calcium ferrite-type MgAl2O4 [Pnma] by G₀W₀@r²SCAN, before the exciton → calculated band gap by G0W0, before the exciton 8.72 eV
Na2Ti3O7-type lithium trititanate by G₀W₀@r²SCAN, before the exciton → calculated band gap by G0W0, before the exciton 5.19 eV
In2(CN2)3 [R-3c] by G₀W₀@r²SCAN, before the exciton → calculated band gap by G0W0, before the exciton 4.26 eV
S2I2O11 (iodyl disulfate) [P2_1/c] by G₀W₀@r²SCAN, before the exciton → calculated band gap by G0W0, before the exciton 5.37 eV
K2SnO3 (potassium metastannate) [Pnma] by G₀W₀@r²SCAN, before the exciton → calculated band gap by G0W0, before the exciton 4.92 eV
zinc beryllium selenide Zn3BeSe4 [I-42m] by G₀W₀@r²SCAN, before the exciton → calculated band gap by G0W0, before the exciton 3.39 eV
hafnium zirconium oxide Hf3ZrO8 [P-1] by G₀W₀@r²SCAN, before the exciton → calculated band gap by G0W0, before the exciton 5.98 eV
Sr2PbO4 (strontium orthoplumbate) [Pbam] by G₀W₀@r²SCAN, before the exciton → calculated band gap by G0W0, before the exciton 3.11 eV
Ba3Sr4O7 [R-3m] by G₀W₀@r²SCAN, before the exciton → calculated band gap by G0W0, before the exciton 4.73 eV
barium hafnium nitride BaHfN2 [P4/nmm] by G₀W₀@r²SCAN, before the exciton → calculated band gap by G0W0, before the exciton 2.47 eV
AlTaO4 [C2/m] by G₀W₀@r²SCAN, before the exciton → calculated band gap by G0W0, before the exciton 6.75 eV
In2SnO5 [Cmcm] by G₀W₀@r²SCAN, before the exciton → calculated band gap by G0W0, before the exciton 3.42 eV
yttrium scandium oxide YSc3O6 [Ia-3] by G₀W₀@r²SCAN, before the exciton → calculated band gap by G0W0, before the exciton 6.25 eV
SrTi(PO4)2 [C2/c] by G₀W₀@r²SCAN, before the exciton → calculated band gap by G0W0, before the exciton 5.55 eV
orthorhombic perovskite calcium zirconium sulfide by G₀W₀@r²SCAN, before the exciton → calculated band gap by G0W0, before the exciton 2.30 eV
rutile germanium oxide by G₀W₀@r²SCAN, before the exciton → calculated band gap by G0W0, before the exciton 4.40 eV
Zr2N2S [P6_3/mmc] by G₀W₀@r²SCAN, before the exciton → calculated band gap by G0W0, before the exciton 1.51 eV
Mg2C3 (dimagnesium tricarbide) [Pnnm] by G₀W₀@r²SCAN, before the exciton → calculated band gap by G0W0, before the exciton 3.12 eV
SrCd2Cl6 [Pbcn] by G₀W₀@r²SCAN, before the exciton → calculated band gap by G0W0, before the exciton 5.73 eV
CdSnO3 [Pnma] by G₀W₀@r²SCAN, before the exciton → calculated band gap by G0W0, before the exciton 2.83 eV
cerium hafnium oxide CeHf7O16 [P1] by G₀W₀@r²SCAN, before the exciton → calculated band gap by G0W0, before the exciton 4.93 eV
delta-strontium metasilicate by G₀W₀@r²SCAN, before the exciton → calculated band gap by G0W0, before the exciton 7.56 eV
barium scandium oxide Ba2Sc2O5 [Ima2] by G₀W₀@r²SCAN, before the exciton → calculated band gap by G0W0, before the exciton 4.64 eV
Zn2SiO4 (zinc orthosilicate) [Pbca] by G₀W₀@r²SCAN, before the exciton → calculated band gap by G0W0, before the exciton 5.65 eV
Ba5Nb2O10 [Cmc21] by G₀W₀@r²SCAN, before the exciton → calculated band gap by G0W0, before the exciton 4.66 eV
tungsten molybdenum selenide WMo3Se8 [P-6m2] by G₀W₀@r²SCAN, before the exciton → calculated band gap by G0W0, before the exciton 1.30 eV
thorium tantalum oxide ThTa2O7 [Imma] by G₀W₀@r²SCAN, before the exciton → calculated band gap by G0W0, before the exciton 5.11 eV
M-type lutetium orthotantalate by G₀W₀@r²SCAN, before the exciton → calculated band gap by G0W0, before the exciton 6.35 eV
scandium indium sulfide ScInS3 [Cmc2_1] by G₀W₀@r²SCAN, before the exciton → calculated band gap by G0W0, before the exciton 3.32 eV
BiIn(BO3)2 [C2] by G₀W₀@r²SCAN, before the exciton → calculated band gap by G0W0, before the exciton 5.94 eV
Tl2TeO3 [P21/c] by G₀W₀@r²SCAN, before the exciton → calculated band gap by G0W0, before the exciton 3.67 eV
Ruddlesden-Popper Ba2SnO4 [I4/mmm] by G₀W₀@r²SCAN, before the exciton → calculated band gap by G0W0, before the exciton 4.92 eV